compound, symmetry, case, method, remark, result
molybdenum, #229, "Pt_Mo at the 71° mixed 1/2⟨111⟩ dislocation, 1/2⟨111⟩(110) slip system, dislocation line along ⟨111⟩, one defect every 8.1 Å along the dislocation", GGA-PBEsol, -, distance between Pt and its closest neighboring atom at the core 2.61 Å; Loewdin partial charge of the platinum atom at the dislocation core 0.29 e; distance of the lowest-energy site from the dislocation core centre 2.1 Å; ΔV/V (Voronoi) of its most favorable site in the clean core 11.9 %
α-cristobalite SiO2(101) with 4.9 single silanols per nm², -, "etch step (*O)2SnF2 + H2O(g) → (*O)SnF2(OH) + *OH (H2O breaking the Sn-O back bond; once the site has reacted with 1 HF; Sn in place of the reacting Si atom; the site also has a dative bond to *OH), 1.63 nm² cell", r2SCAN+rVV10, not checked against measurements, reactant adsorption energy (negative if bound) -1.17 eV; E_rxn (product minus isolated reactants) -0.30 eV
gas-phase H2 activation by NiCl2 through oxidative addition to yield NiH2Cl2, -, -, r2SCAN-D4//ωB97X-D3(BJ), "the same calculation in ωB97M-V missed its lab check on transition metals' reaction enthalpies; a species has a lower, rearranged form; a species is a high-lying quintet, not what would really form", molar reaction enthalpy ΔrH at T = 298 K 318.6 kJ mol⁻¹
gaseous YEtCl2, -, -, PBE0-D3(BJ), -, "dipole moment 3.23 D; HOMO energy, E_HOMO -6.94 eV; calculated E_gap (HOMO-LUMO) 4.86 eV; zero point energy 168.5 kJ mol⁻¹; standard entropy S° at 298 K 394 J/(mol K); harmonic frequency of the mode with the highest IR intensity 2578 cm^-1"
heavily doped InGaZnO4 (R3m) in which 3.1×10²¹ zirconium atoms per cm³ replace 25% of the gallium atoms, -, "Ga/Zn layer-ordered crystal, periodic neutral dopants, pristine r2SCAN cell, no SOC", r2SCAN meta-GGA, not checked against measurements, rigid-band EF − E_CBM of the pure host at equal electron concentration 1.979 eV; Fermi-level DOS of the undoped crystal in the rigid-band approximation (RBA) at the same electron density n 3.4e+21 per eV per cm³
Cu(hfac)2 adsorbed on Al-terminated θ-CuAl2(001) precovered with 2.7 C2H5 per nm², -, "1.83 nm² cell, hfac: hexafluoroacetylacetonate", r2SCAN+rVV10//rev-vdW-DF2, the same calculation in rev-vdW-DF2 missed its lab check on clean surfaces; the surface itself rearranges; it may split as it lands, adsorption energy E_ads (negative = bound) -6.29 eV
Si(110) with H termination away from the reaction site, -, "reaction SnH3* → SnH* + H2(g) (elimination from an adsorbed fragment; the group's H leaves with one of its own H atoms) at two bonded surface atoms (Si-SnH3 and Si-H), 1.25 nm² surface cell", transition-state theory on rev-vdW-DF2//r2SCAN+rVV10, not checked against measurements; a higher saddle may lie on the way; the surface rearranged as it relaxed, log10[k(400 °C)/s⁻¹] 5.1; log10[k(600 °C)/s⁻¹] 7.0; log10[k(800 °C)/s⁻¹] 8.2; log10[k(1000 °C)/s⁻¹] 9.0
BPSG with an atomic ratio B:P:Si = 3:2:14 (modeled as Si28B6P4O75), -, "reaction Si-O + NH3 → Si-NH2 + H-O of one molecule with one Si-O bond, representative scissile bond of 1.61 Å, attacked Si center 4-fold coordinated by O, departing O 2-fold by Si with a bond angle of 139°", transition-state theory on r2SCAN+rVV10, not checked against measurements; the glass is a bond-switching model; a higher saddle may lie on the way; no tunnelling or back reaction, "log10 of the pre-exponential factor in s⁻¹ at 25 °C, including the zero-point contribution 13.7; log10 of the reaction rate constant k in s⁻¹ at 400 °C, starting from the molecular precursor state beside the bond -2.6; log₁₀ of the pseudo-first-order rate constant per bond in s⁻¹, in equilibrium with gas at 1 bar and 400 °C -6.4; log10 of the pre-exponential factor in s⁻¹ at 400 °C, including the zero-point contribution 12.7; log10 of the reaction rate constant k in s⁻¹ at 900 °C, starting from the molecular precursor state beside the bond 3.6; log₁₀ of the pseudo-first-order rate constant per bond in s⁻¹, in equilibrium with gas at 1 bar and 900 °C -1.3"
bare AlN(10-10), -, "intact adsorbed AlCl3, coverage 1.08 per nm²", r2SCAN on r2SCAN+rVV10 geometries, "at best metastable, as a reacted form is lower", adsorbate-induced vacuum level shift relative to the adsorbate-free surface 0.51 eV
"freestanding HfO2 membrane with (011) faces and 8 cation layers, derived from the monoclinic P21/c polymorph", -, 1 H2O adsorbed on each surface per 37 Å² cell, LDA on r2SCAN+rVV10 geometries, the same calculation in r2SCAN+rVV10 missed its lab check, "surface energy σ (mean of both faces, relative to the crystal and free H2O at 0 K) 0.77 J m⁻²; E_ads per H2O on the clean slab (negative if exothermic) -2.468 eV"
Ge, P63/mmc, "Ga on Ge's site at the I3 (T2) stacking fault on (0001), charge -1, relative to its site in the bulk", PBEsol on rescaled r2SCAN geometries (VASP), not checked against measurements, "relative energy of the site with local hexagonal stacking at a distance of 1.2 Å from the middle of the fault -0.009 eV; site energy ΔE in a cubic (ABC) stacking environment, 2.1 Å from the central plane of the planar defect -0.008 eV; relative energy of the site with local hexagonal stacking at a distance of 5.3 Å from the middle of the fault -0.011 eV"
polar orthorhombic (Pca21) ZrO2 with Sc on 6.25% of the cation sites and compensating vacancies on 1.56% of the O sites, -, "(111) film at +3% biaxial strain, one quasi-random Zr30Sc2O63 cell, uniform polarization reversal through the tetragonal structure", r2SCAN+rVV10, not checked against measurements; the polar phase is strongly distorted; the tetragonal structure is distorted, "ΔE(reversed − initial), same dopant site occupancy 10.1 meV per formula unit; c-axis spontaneous polarization, half the polarization change on switching 37.8 μC cm⁻²; spontaneous polarisation normal to the film surface, Ps,⊥ 21.2 μC cm⁻²"
gas-phase reaction e + Te(NH2) → Te⁺ + NH2 + 2e, -, -, B2GP-PLYP-D3(BJ)//ωB97X-D3(BJ), not checked against measurements, minimum energy thermochemically required for the reaction at 0 K 11.08 eV
O vacancy with added SH near the interface of amorphous Al2O3 on amorphous InGaZnO4, -, 0.6 Å from interface 1 on the amorphous Al2O3 side, HSE06 hybrid DFT, one site in one model; a lower structure may be missing; the passivant doesn't stay bonded at the defect; not checked against measurements, "SH binding energy (positive = bound) vs. the free radical, charge state +2 before and after -0.78 eV; binding energy relative to an isolated SH radical (positive if bound) with the Fermi level at midgap of amorphous InGaZnO4 0.51 eV"
HF adsorbed on bare wurtzite ZnO(10-10), -, "coverage 0.75 per nm², reacted: split into F (on Zn) and H (on O), 1 F-H bond opened", r2SCAN+rVV10, -, shortest F(adsorbate)-Zn(surface) bond length 1.94 Å; shortest H(adsorbate)-O(surface) bond length 0.96 Å
first transition state in the aqueous cleavage of the Si-N bond of Si(OH)3-NHSiH3 (a cluster model of silicon nitride) by acetic acid, -, "3 further explicit waters, etchant at 1 mol/L, associative path; at this point: Si-O forms", B3LYP-D4/C-PCM, -, Si–N distance to the leaving group 1.824 Å; modulus of the imaginary frequency ωi 43 cm^-1; internuclear distance of the nascent Si–O bond 2.900 Å; forming bond–leaving group bond angle 170 deg
Ti impurity at the Σ9 (221)[1-10] symmetric tilt grain boundary in face-centered cubic Cu, -, "substitutional at the most open Cu site, one solute per 0.77 nm²", r2SCAN meta-GGA, this method missed its lab check, segregation energy from substitutional solution in bulk copper (negative when the solute is bound) -0.23 eV
a-Al2O3 (7.2 OH/nm²), -, "surface Al atom (bonded to 5 O, and to O of the adsorbate; 1.9 Å below the adsorbate-free surface's top heavy atom) beside intact adsorbed SiMe3(OMe), surface concentration Γ = 0.90 nm⁻²", r2SCAN on r2SCAN+rVV10 geometries, "one small patch, and a learned potential made the glass; the surface is metastable, as it has a lower form", "Bader atomic charge q(Al) in the electronic ground state 2.52 e; final-state partial charge on Al from Bader analysis, including the charge of the core hole 2.97 e"
Co(CH3CH(CH3)NCHCNCH(CH3)CH3)* → Co* + CH3CH(CH3)NCHCNCH(CH3)CH3* on the Si-terminated CoSi2(111) surface, -, -, optB88-vdW//rev-vdW-DF2, this method puts whole depositions too far uphill, reaction energy with each species adsorbed separately 0.17 eV
Si(OH)3⁻ formation by electron attachment to gas-phase SiCl(OH)3 with loss of a neutral chlorine atom, -, -, B2GP-PLYP-D3(BJ)//ωB97X-D3(BJ), not checked against measurements, minimum energy thermochemically required for the reaction at 0 K 3.76 eV
"Mo(NMe2)4 adsorbed on amorphous Si2N2O with 1.7 NH2, 3.4 OH and 3.4 NH per nm²", -, "intact molecule, surface coverage 0.85 nm^-2", r2SCAN+rVV10, "not checked against measurements; one small patch, and a learned potential made the glass; the surface is metastable, as it has a lower form", adsorption energy (negative if bound) -0.85 eV
the aqueous cleavage of the Si-Si bond of Si(OH)-Si across the dimer of a nine-atom cage cut from Si(100) and capped with H (a cluster model of silicon) by F⁻, -, "3 further explicit waters, etchant at 1 mol/L, associative path", LC-ωPBE-D3(BJ)/SMD//B3LYP-D4, this method missed its lab check, "free energy of activation ΔG_act (25 °C, max. rise from reactants or any prior minimum) 79.1 kJ mol⁻¹; log10(k_Eyring/s⁻¹) per bond at 25 °C with 1 mol/L etchant -1.1"
interstitial oxygen in a stack of amorphous Al2O3 sandwiched between TiN(001) electrodes with 5.2 more O atoms per nm², -, "in the electrode, 3.2 Å from interface 1, 8.6×10¹³ cm⁻²", LAK, one site in one model, Bader partial charge of O -1.17 e
Al-rich (1 1 1) antiphase boundary with displacement vector 1/2[1 -1 1] in CsCl-type ScAl, -, -, PBEsol + Landauer transport, the same calculation in r2SCAN missed its lab check on pure metals' clean boundaries, resistance-area product 4.52 fΩ m²; mean electron reflectivity 63.1 %; G/A (Landauer) 0.1396 ×10¹⁵ S/m²
"chromium-doped AlN, hexagonal BN-like polymorph with planarity enforced, 16.7% cation-site doping", -, "zero stress, one Al40Cr8N48 special quasirandom structure (SQS)", DFT-LDA, the same calculation in HSE06 missed its lab check; an electronic state is unsure, calculated band gap Eg (counting any defect levels) 0.00 eV
B2 LaMg, Pm-3m, r2SCAN structure, r2SCAN + Boltzmann transport with a constant mean free path, this method missed its lab check, "295 K ordinary Hall coeff. (low field, − for electrons, + for holes) -0.903 ×10⁻¹⁰ m³/C"
reaction Ru(C2H5)Cp(CO)* → Ru(C2H5)(CO)* + (Cp)* on Ru(10-11), -, -, harmonic transition-state theory on rev-vdW-DF2, "this method missed its lab check on barriers; a bond is so stretched that an adsorbate may be little more than its pieces; the barrier may be far too high, as the path may not begin at the reactant's lowest pose; the path may not begin at the reactant's pose", log10 of the forward rate coefficient in s⁻¹ at 200 °C 2.9; log10 of the forward rate coefficient in s⁻¹ at 300 °C 4.5; log10 of the forward rate coefficient in s⁻¹ at 400 °C 5.7
an isolated pair of neutral Na and P atoms, -, "lowest electronic state found, relative to the separate atoms", scalar-relativistic r2SCAN, not checked against measurements, pair potential V(r) at r = 0.35 Å 1090.0 eV; pair potential V(r) at r = 0.4 Å 794.9 eV; pair potential V(r) at r = 0.45 Å 605.0 eV; pair potential V(r) at r = 0.5 Å 476.0 eV; pair potential V(r) at r = 0.6 Å 278.8 eV; pair potential V(r) at r = 0.7 Å 161.2 eV
"loss of one H atom from adsorbed CH3CHCH to the Co(0001) surface, leaving CH3CCH* and H*", -, -, RPBE//rev-vdW-DF2, -, "ETS − EIS, with the adsorbed reactant as initial state 0.29 eV"
a free-standing (001) film of 3 cation layers cut from rutile (P42/mnm) TiO2, -, "bare, held to its symmetry", r2SCAN on r2SCAN+rVV10 geometries, not checked against measurements; keeps its phase only while its symmetry is held, surface energy σ (mean of both faces) 2.22 J m⁻²; absolute difference in E_vac between the top and bottom surfaces 0.00 eV
wurtzite GaN, P63mc, "interstitial Ti, charge +2, spin 1, about C3v symmetry, nucleus: Ga with 4 N at 1.94 to 1.97 Å, 4.08 Å from the atom with the most spin, mean of 3 alike", r2SCAN on HSE06 geometries, -, e²qQ/h for ⁶⁹Ga 13.0 MHz; net spin within the atom's Voronoi cell 0.003 electrons
clean (111) surface of iridium, -, "S atom (bonded to 2 O, and to 2 Ir of the surface) of intact adsorbed SO2, surface concentration Γ = 0.98 nm⁻²", r2SCAN+rVV10, -, minimum S–O bond length 1.44 Å; largest bonded S–O distance 1.54 Å; distance from adsorbate S to the bonded surface Ir atom 2.27 Å; vertical distance above the highest heavy atom of the adsorbate-free surface 1.9 Å